Calculated properties

With SevenNet-l3i5 (machine-learned potential), we obtain for Mg2Zn6SeSTe6 in #8 a lowest zone-center optical phonon frequency (negative if imaginary) of 32.47 cm^-1.
With PBEsol, we obtain for the Ta-Nb-W compound TaNb4W5 in #123 a lowest zone-center optical phonon frequency (negative if imaginary) of 44.51 cm^-1.
With PBEsol, we obtain for the Pu-Pt-In compound Pu2Pt2In in #127 (remark: not the ground state) a lowest zone-center optical phonon frequency (negative if imaginary) of 53.90 cm^-1.
With PBEsol, we obtain for the Nb-Ir-Co compound NbIr2Co in #38 a lowest zone-center optical phonon frequency (negative if imaginary) of 112.7 cm^-1.
Calculations on LaFI2 in #194 with SevenNet-l3i5+D3(BJ) (machine-learned potential) yield a lowest zone-center optical phonon frequency (negative if imaginary) of 13.38 cm^-1.
With MACE-MPA-0 (machine-learned potential), we obtain for the W-V compound WV4 in #87 a lowest zone-center optical phonon frequency (negative if imaginary) of 155.1 cm^-1.
Calculations on the Ru-Pt-Ag-Al compound RuPt2AgAl4 in #47 with MACE-MPA-0 (machine-learned potential) yield a lowest zone-center optical phonon frequency (negative if imaginary) of 30.11 cm^-1.
With PBEsol, we obtain for In2CS in #115 a lowest zone-center optical phonon frequency (negative if imaginary) of 97.58 cm^-1.
Calculations on the vanadium chromium germanide V3Cr3Ge2 in #155 with MACE-MPA-0 (machine-learned potential) yield a lowest zone-center optical phonon frequency (negative if imaginary) of 135.4 cm^-1.
With PBEsol, we obtain for the Mg-Cu compound Mg2Cu in #225 (at the lattice parameters of Mg2Ni) a lowest zone-center optical phonon frequency (negative if imaginary) of 217.3 cm^-1.
Calculations on BiGaSeO6 in #149 with PBEsol yield a lowest zone-center optical phonon frequency (negative if imaginary) of 102.1 cm^-1, an ε∞ (isotropic average) of 5.664 and a directionally averaged long-wavelength refractive index of 2.380.
Calculations on C18H14O2S2 in #2 (P = 2 GPa) with r2SCAN+D3(BJ) yield a lowest zone-center optical phonon frequency (negative if imaginary) of 65.51 cm^-1.